Calculated properties

AsBi3S3 [No. 11] / LDA / computed width of the largest electronic gap close to EF: 0.499 eV / computed energy separation between the highest filled and lowest empty states: 0.499 eV
IrO4Rb4 [No. 12], neutral V_Rb (6-fold site), simulation box of 36 atoms / r²SCAN / computed width of the largest electronic gap close to EF: 0.815 eV / computed energy separation between the highest filled and lowest empty states: 0.000 eV